Computed values

Q: What does PBEsol ΔSCF on r2SCAN+rVV10 geometries give for a surface W atom (bonded to 10 W, and to 2 C of the adsorbate; 0.1 Å above the adsorbate-free surface's top heavy atom) beside reacted thiophene (split into C4H4 (on W) and S (on W)) on pristine tungsten (110) substrate (coverage 0.88 per nm²) (remark: its lab check passed, but had no case like this; other products may be lower)?
A: The W 4f7/2 BE (vs. EF, one-point calibration to experiment) is 31.27 eV and the W 4f7/2 relative binding energy (substrate line set to zero) is -0.12 eV.

Q: What does PBEsol ΔSCF on r2SCAN geometries give for the mean line of the regular W atoms inside the electrode in a stack of (010)-oriented monoclinic HfO2 between (110)-oriented tungsten electrodes with an additional 5.6 oxygen atoms per square nanometre (remark: one small model of the interface)?
A: The W 4f7/2 BE (vs. EF, calibrated to one measured line) is 31.14 eV.